Crystal	Symmetry	Functional	E$_f$ [eV/atom]
BaSrCa$_2$Au	#123	r²SCAN	-0.36